DFT (LDA) predicts that HfO2 (polar orthorhombic Pca2₁) doped with Ba on 3.12% of the cation sublattice and charge-balanced by vacancies on 1.56% of O sites ((001) film, ε_xx = ε_yy = -2%, single SQS cell (Hf31BaO63)) (remark: not checked against measurements) has a mean static permittivity (at fixed strain) of 20.1, a static permittivity normal to the film (at fixed strain) of 21.4, a mean optical permittivity of 5.16, a static permittivity along the long axis a (at fixed strain) of 18.1, a static permittivity along b (at fixed strain) of 20.9 and a static permittivity along the polar axis c (at fixed strain) of 21.4. DFT-r2SCAN predicts that polar orthorhombic (Pca21) HfO2 ((101) film at +2% biaxial strain) (remark: not checked against measurements) has a mean static permittivity (at fixed strain) of 24.1, a static permittivity normal to the film (at fixed strain) of 21.2, a mean optical permittivity of 4.70, a static permittivity along the long axis a (at fixed strain) of 20.0, a static permittivity along b (at fixed strain) of 27.6 and a static permittivity along the polar axis c (at fixed strain) of 24.7. DFT-r2SCAN gives Ca-doped, O-deficient tetragonal Hf0.25Zr0.75O2 (P42/nmc) with Ca on 3.12% of cation sites and compensating vacancies on 1.56% of O sites (no applied stress, one SQS realization with cell contents Zr24Hf7CaO63) (remark: the same calculation in r2SCAN+rVV10 missed its lab check) a mean static permittivity (at fixed strain) of 58.4, a lowest principal static permittivity (at fixed strain) of 19.9, a middle principal static permittivity (at fixed strain) of 73.9 and a highest principal static permittivity (at fixed strain) of 81.4. DFT (LDA) predicts that anatase TiO2 with 1 Ga for Ti and 1 interstitial H in 16 formula units (lowest arrangement found, stress-free, space group P1, the ideal anatase cell's axes a ≤ b, single domain at 0 K and fixed strain) (remark: the same calculation in r2SCAN+rVV10 missed its lab check) has a mean static permittivity of 40.9, a static permittivity along a of 48.4, a static permittivity along b of 48.8 and a static permittivity along c of 25.4. DFT-PBEsol gives Pca21-phase ZrO2 doped with 6.25% Y and 3.12% Ce (cation-site basis) and containing 1.56% compensating O vacancies (O-site basis) (no applied stress, one SQS realization with cell contents Zr29Y2CeO63) a mean static permittivity (at fixed strain) of 27.5, a static permittivity along the long axis a (at fixed strain) of 23.2, a static permittivity along b (at fixed strain) of 28.9 and a static permittivity along the polar axis c (at fixed strain) of 30.4. DFT (LDA) predicts that Ba-doped, O-deficient tetragonal Hf0.5Zr0.5O2 (P42/nmc) with Ba on 6.25% of cation sites and compensating vacancies on 3.12% of O sites (ε_xx = ε_yy = +2% referred to the polar phase's (001) plane, this phase's own lowest-energy orientation, one SQS realization, Hf15Zr15Ba2O62) (remark: the same calculation in r2SCAN+rVV10 missed its lab check; the tetragonal cell is distorted, and is tetragonal only on average) has a mean static permittivity (at fixed strain) of 28.8, a static permittivity normal to the film (at fixed strain, with its fourfold axis in the film's plane) of 32.0, a lowest principal static permittivity (at fixed strain) of 24.0, a middle principal static permittivity (at fixed strain) of 29.6 and a highest principal static permittivity (at fixed strain) of 32.8. DFT-r2SCAN gives Be-doped, O-deficient tetragonal ZrO2 (P42/nmc) with Be on 3.12% of cation sites and compensating vacancies on 1.56% of O sites (ε_xx = ε_yy = -2% referred to the polar phase's (111) plane, this phase's own lowest-energy orientation, one SQS realization, Zr31BeO63) (remark: the same calculation in r2SCAN+rVV10 missed its lab check; the tetragonal cell is distorted, and is tetragonal only on average; linear only in small fields) a mean static permittivity (at fixed strain) of 44.5, a static permittivity normal to the film (at fixed strain, with its fourfold axis at about 55° to the film's normal) of 55.6, a lowest principal static permittivity (at fixed strain) of 19.8, a middle principal static permittivity (at fixed strain) of 41.1 and a highest principal static permittivity (at fixed strain) of 72.4. DFT (LDA) predicts that La-doped, O-deficient tetragonal HfO2 (P42/nmc) with La on 12.5% of cation sites and compensating vacancies on 3.12% of O sites (ε_xx = ε_yy = 0% referred to the polar phase's (111) plane, this phase's own lowest-energy orientation, one SQS realization, Hf28La4O62) (remark: the same calculation in r2SCAN+rVV10 missed its lab check; the tetragonal cell is distorted, and is tetragonal only on average; nearer to cubic than to tetragonal) has a mean static permittivity (at fixed strain) of 32.3, a static permittivity normal to the film (at fixed strain, with its fourfold axis at about 55° to the film's normal) of 27.7, a lowest principal static permittivity (at fixed strain) of 26.8, a middle principal static permittivity (at fixed strain) of 27.7 and a highest principal static permittivity (at fixed strain) of 42.6. DFT-PBEsol predicts that polar orthorhombic (Pca21) ZrO2 with Ga on 6.25% of the cation sites and compensating vacancies on 1.56% of the O sites ((111) film at -1% biaxial strain, one quasi-random Zr30Ga2O63 cell) (remark: not checked against measurements; the polar phase is strongly distorted) has a mean static permittivity (at fixed strain) of 31.9, a static permittivity normal to the film (at fixed strain) of 31.4, a mean optical permittivity of 5.42, a static permittivity along the long axis a (at fixed strain) of 21.7, a static permittivity along b (at fixed strain) of 32.1 and a static permittivity along the polar axis c (at fixed strain) of 41.8. r2SCAN+rVV10 predicts that P42/nmc-phase ZrO2 (tetragonal) (pinned to the (011) surface mesh of the polar phase at -2% biaxial strain, own lowest-energy film orientation) (remark: this method missed its lab check; functionals disagree widely) has a mean static permittivity (at fixed strain) of 56.8, a static permittivity normal to the film (at fixed strain, with its fourfold axis in the film's plane) of 113.2, a lowest principal static permittivity (at fixed strain) of 18.4, a middle principal static permittivity (at fixed strain) of 38.8 and a highest principal static permittivity (at fixed strain) of 113.2. DFT-r2SCAN gives O-deficient orthorhombic Pca2_1 Hf0.5Zr0.5O2 with uncompensated vacancies on 3.12% of the O sites ((111) film, ε_xx = ε_yy = +2%, single SQS cell (Hf16Zr16O62)) (remark: not checked against measurements) a mean static permittivity (at fixed strain) of 26.2, a static permittivity normal to the film (at fixed strain) of 24.5, a mean optical permittivity of 5.26, a static permittivity along the long axis a (at fixed strain) of 22.1, a static permittivity along b (at fixed strain) of 28.4 and a static permittivity along the polar axis c (at fixed strain) of 28.0. DFT-r2SCAN gives tetragonal (P42/nmc) ZrO2 with N on 3.12% of the anion sites and H on 3.12% of the anion sites (supercell of Zr32O60N2H2, σ_ij = 0 for all components) (remark: the same calculation in r2SCAN+rVV10 missed its lab check) a mean static permittivity (at fixed strain) of 51.4, a lowest principal static permittivity (at fixed strain) of 19.5, a middle principal static permittivity (at fixed strain) of 66.5 and a highest principal static permittivity (at fixed strain) of 68.4. DFT (LDA) gives Hf0.5Zr0.5O2 (polar orthorhombic Pca2₁) doped with Gd on 6.25% of the cation sublattice and charge-balanced by vacancies on 1.56% of O sites ((001) film, ε_xx = ε_yy = 0%, single SQS cell (Hf15Zr15Gd2O63)) (remark: not checked against measurements) a mean static permittivity (at fixed strain) of 23.0, a static permittivity normal to the film (at fixed strain) of 24.4, a mean optical permittivity of 5.26, a static permittivity along the long axis a (at fixed strain) of 20.0, a static permittivity along b (at fixed strain) of 24.6 and a static permittivity along the polar axis c (at fixed strain) of 24.4. DFT-r2SCAN predicts that ZrO2 (polar orthorhombic Pca2₁) doped with Ga on 12.5% of the cation sublattice and charge-balanced by vacancies on 3.12% of O sites ((001) film, ε_xx = ε_yy = 0%, single SQS cell (Zr28Ga4O62)) (remark: not checked against measurements; the polar phase is strongly distorted; linear only in small fields) has a mean static permittivity (at fixed strain) of 35.0, a static permittivity normal to the film (at fixed strain) of 51.6, a static permittivity along the long axis a (at fixed strain) of 20.7, a static permittivity along b (at fixed strain) of 32.8 and a static permittivity along the polar axis c (at fixed strain) of 51.6. DFT-PBEsol predicts that P42/nmc HfO2 containing 12.5 cation% Al, 6.25 cation% Ce and compensating vacancies on 3.12% of O sites (no applied stress, one SQS realization with cell contents Hf26Al4Ce2O62) (remark: the same calculation in r2SCAN+rVV10 missed its lab check; the tetragonal cell is distorted, and is tetragonal only on average) has a mean static permittivity (at fixed strain) of 27.3, a lowest principal static permittivity (at fixed strain) of 21.1, a middle principal static permittivity (at fixed strain) of 27.9 and a highest principal static permittivity (at fixed strain) of 32.9. DFT (LDA) gives perovskite CaHfO3 ((110) film at 0% biaxial strain, space group P-1, pseudocubic axes a ≤ b, single domain at 0 K and fixed strain) (remark: not checked against measurements) a mean static permittivity of 30.7, a static permittivity normal to the film of 35.0, a static permittivity along a of 43.4, a static permittivity along b of 24.5 and a static permittivity along c of 24.1.